Computed values

Calculations on LaPd2Si2 [I4/mmm, no. 139] with PBEsol + Boltzmann transport (remark: the same calculation in r2SCAN missed its lab check) yield an electron-phonon resistivity at 373 K along [100] of 34.4 μΩ cm, a c-axis phonon-limited resistivity at 373 K of 14.5 μΩ cm and an orientationally averaged phonon-limited resistivity at 373 K of 23.6 μΩ cm. With r2SCAN + Boltzmann transport, we obtain for LaOs2Si2 [I4/mmm, no. 139] (remark: this method missed its lab check) an electron-phonon resistivity at 373 K along [100] of 35.0 μΩ cm, a c-axis phonon-limited resistivity at 373 K of 14.7 μΩ cm and an orientationally averaged phonon-limited resistivity at 373 K of 24.0 μΩ cm. Calculations on SrPd5 [P6/mmm] with RPBE + Boltzmann transport (remark: the same calculation in r2SCAN missed its lab check) yield an electron-phonon resistivity at 373 K along [100] of 30.5 μΩ cm, a c-axis phonon-limited resistivity at 373 K of 23.6 μΩ cm and an orientationally averaged phonon-limited resistivity at 373 K of 27.8 μΩ cm. Calculations on hcp Ru with PBEsol + Boltzmann transport yield an electron-phonon resistivity at 373 K along [100] of 8.51 μΩ cm, a c-axis phonon-limited resistivity at 373 K of 6.55 μΩ cm and an orientationally averaged phonon-limited resistivity at 373 K of 7.74 μΩ cm. Calculations on Ni2Ga3 [P-3m1, no. 164] with PBEsol + Boltzmann transport (remark: the same calculation in r2SCAN missed its lab check) yield an electron-phonon resistivity at 373 K along [100] of 8.16 μΩ cm, a c-axis phonon-limited resistivity at 373 K of 11.9 μΩ cm and an orientationally averaged phonon-limited resistivity at 373 K of 9.11 μΩ cm. With r2SCAN + spin-orbit coupling + Boltzmann transport, we obtain for Au3In [Pmmn] (with the a axis shorter than b) (remark: the same calculation in r2SCAN missed its lab check) an electron-phonon resistivity at 373 K along [100] of 14.6 μΩ cm, a ρph along the b axis at 373 K of 20.1 μΩ cm, a c-axis phonon-limited resistivity at 373 K of 20.1 μΩ cm and an orientationally averaged phonon-limited resistivity at 373 K of 17.9 μΩ cm. Calculations on PdBi [P63/mmc] with RPBE + Boltzmann transport (remark: the same calculation in r2SCAN missed its lab check) yield an electron-phonon resistivity at 373 K along [100] of 15.7 μΩ cm, a c-axis phonon-limited resistivity at 373 K of 20.6 μΩ cm and an orientationally averaged phonon-limited resistivity at 373 K of 17.0 μΩ cm. With r2SCAN + Boltzmann transport, we obtain for 6R-CaSi2 [R-3m] (remark: this method missed its lab check) an electron-phonon resistivity at 373 K along [100] of 35.4 μΩ cm, a c-axis phonon-limited resistivity at 373 K of 37.7 μΩ cm and an orientationally averaged phonon-limited resistivity at 373 K of 36.2 μΩ cm.